vacancy on an As site with O incorporated, near the interface of Al2O3 on GaAs(001) with As termination, 0.7 Å into the GaAs from interface 1, the upper As-terminated (001) face of GaAs against Al2O3; HSE06 (remark: one site in one model; this method missed its lab check); A_iso(69Ga) of the atom with the highest spin population, q = 0: 323.5 MHz